{"formula": "W grown pseudomorphically on V(110)", "xc": "r2SCAN+rVV10", "lattice mismatch strain with respect to the film's own bcc (110) (positive for a film in tension) [%]": -5.9}
{"formula": "bimolecular gas-phase abstraction step SiH3 + SiCl(CH3)3 → SiH3Cl + Si(CH3)3", "xc": "ωB97X-D3(BJ)", "molar activation entropy from infinitely separated reactants along the doublet reaction path at 1 bar and 298 K [J/(mol K)]": -143.7, "change in zero-point energy on going from the free reactants to the doublet transition state [kJ/mol]": 9.3}
{"formula": "am-InGaZnO4", "case": "O atom (bonded to 1 In, 1 Ga and 2 Zn; 2.98 Å from the defect) at interstitial H (charge -1; as H on metal; nearest metals Zn at 1.6 Å, In at 1.9 Å, Zn at 2.6 Å, Ga at 3.0 Å and In at 3.3 Å)", "xc": "r²SCAN", "remark": "not checked against measurements; a learned potential made the glass; usually not the lowest form at this charge; without the cell's charged background, about 0.2 eV higher per unit of positive charge; with the core hole its sign may differ", "O 1s binding energy shift without final-state effects, relative to the O average in the defect-free film [eV]": 0.04, "O 1s binding energy shift in the initial-state approximation, relative to the same atom without the defect [eV]": 0.26}
{"formula": "amorphous Si3N4 with 4.3 NH2 and 4.3 NH per nm²", "case": "SiH3Cl adsorbed, 1.16 nm² cell", "xc": "transition-state theory on ωB97M-V//r2SCAN+rVV10", "remark": "not checked against measurements; one patch of a glass that a learned potential made; the slab has a lower form", "Arrhenius activation energy of molecular desorption at 250 °C [eV]": 0.75, "log10 of the molecular desorption rate constant in s⁻¹ at 150 °C": 8.0, "log10 of the molecular desorption rate constant in s⁻¹ at 250 °C": 9.8, "log10 of the molecular desorption rate constant in s⁻¹ at 350 °C": 10.9, "log10 of the molecular desorption rate constant in s⁻¹ at 450 °C": 11.7}
{"formula": "bare Ru(0001) slab", "case": "reaction BuPO3H2 → O2P(OH)Bu* + H* (by O-H scission; BuPO3H2 = butylphosphonic acid), slab cell with a surface area of 1.01 nm²", "xc": "RPBE//r2SCAN+rVV10", "remark": "r2SCAN+rVV10 missed its lab check on barriers", "E_a from the adsorbed state [eV]": 0.44, "apparent activation energy relative to the separated reactants [eV]": 0.49}
{"formula": "*CH3 + *O → *CH2 + *OH on Cu(111)", "xc": "r2SCAN+rVV10//rev-vdW-DF2", "remark": "the same calculation in rev-vdW-DF2 missed its lab check", "E_TS − E_IS, with the reactants adsorbed separately as the initial state [eV]": 1.22}
{"formula": "amorphous ternary oxide containing indium and zinc in a mole ratio of 1 to 5", "case": "O atom (bonded to 4 Zn; 3.43 Å from the defect) (the higher in coupling of 2 such) at an O vacancy (charge +2; the missing O was bonded to 4 Zn; nearest metals Zn at 1.9 Å, Zn at 2.0 Å, Zn at 2.1 Å, Zn at 2.5 Å and Zn at 2.9 Å)", "xc": "r²SCAN", "remark": "such values missed their lab check; a learned potential made the glass", "¹⁷O QCC (C_Q) [MHz]": -1.33, "electric-field-gradient (EFG) asymmetry η": 0.56}
{"formula": "Y–Ti co-doped polar o-phase HfO2 (Pca2_1) with Y on 6.25% and Ti on 3.12% of cation sites, compensated by vacancies on 1.56% of O sites", "case": "stress-free, one Hf29Y2TiO63 SQS, monodomain, 1 = long axis, 3 = polarization direction with fluorite as the nonpolar reference", "xc": "r²SCAN", "remark": "not checked against measurements", "d33 [pm/V]": -1.3, "d31 [pm/V]": -4.4, "d32 [pm/V]": -1.7, "d15 [pm/V]": -3.2, "d24 [pm/V]": 7.5, "d33,f with in-plane substrate clamping, along c [pm/V]": -2.97}
{"formula": "CH3OH* → CH3* + OH* on Mo(321)", "xc": "optB88-vdW//rev-vdW-DF2", "remark": "the same calculation in rev-vdW-DF2 missed its lab check", "intrinsic activation energy of the surface step, from the adsorbed reactant [eV]": 0.72, "TS energy vs. gas-phase reactant [eV]": -0.32}
{"formula": "pristine (111) face of Cu2O", "case": "ordered monolayer of the carboxylic acid C12H24O3 (R-COOH → RCOO* + H*, R = 11-hydroxyundecyl, H* on a surface anion), 3.23 molecules/nm², 1 per cell", "xc": "r2SCAN+rVV10 on rev-vdW-DF2 geometries", "remark": "not checked against measurements; a non-stoichiometric surface may be more stable; protons moved, so the layer isn't quite the equation's product; includes a rearrangement of the surface", "grafting energy per molecule from the vapour onto the ungrafted surface (favourable when negative) [eV]": -2.52}
{"formula": "phosphorus at a Σ7 (321)[-111] symmetrical tilt grain boundary in body-centered cubic tungsten", "case": "GB solute coverage = 1.06 atoms nm⁻²", "xc": "RPBE", "remark": "the same calculation in r2SCAN missed its lab check", "minimum segregation energy over all sites, relative to the most stable bulk W site (negative if bound) [eV]": -2.33}
{"formula": "the reaction RhCl(CO)2* + Al* → Rh(CO)2* + AlCl* on Al/Rh-terminated RhAl(110)", "xc": "rev-vdW-DF2", "remark": "this method puts whole depositions too far uphill", "Δ_rE for separately adsorbed species [eV]": -1.51}